First-principles data

- diarsenic tetraiodide in P$\bar{1}$, no. 2: r²SCAN enthalpy of formation -0.18 eV/atom
- ScMn$_{6}$GaSn$_{5}$ in P$\bar{6}$m2, no. 187: r²SCAN enthalpy of formation -0.18 eV/atom
- TaWC2 in R-3m: r2SCAN+rVV10 enthalpy of formation -0.23 eV/atom
- RbCuCdS2 in I-4m2: r²SCAN enthalpy of formation -0.80 eV/atom
- CsAu in F-43m: r²SCAN enthalpy of formation -0.16 eV/atom
- Na3SbS3 in R3c: GGA-PBE enthalpy of formation -0.88 eV/atom
- copper ferrite in R3m, no. 160: r²SCAN enthalpy of formation -1.34 eV/atom; vs lab value: CuFe2O4 (phase not stated): formation enthalpy -966.5 kJ/mol (298 K)
- HgB$_{2}$S$_{4}$ in R$\bar{3}$, no. 148: r2SCAN+rVV10 enthalpy of formation -0.41 eV/atom
- ScBeAl in Cmcm, no. 63: GGA-PBE enthalpy of formation -0.27 eV/atom
- LiVN$_{2}$ in Fdd2, no. 43: r2SCAN+rVV10 enthalpy of formation -0.97 eV/atom
- Gd$_{2}$O in R$\bar{3}$m, no. 166: r²SCAN enthalpy of formation -1.96 eV/atom
- LuCoSi$_{2}$ in P6$_{3}$/mmc, no. 194: r²SCAN enthalpy of formation -0.74 eV/atom